DFT results

Compound & Symmetry & Theory & Bulk modulus B_0 [GPa] \\
\hline
V2SiO4 & Fd-3m & r2SCAN+U & 204 \\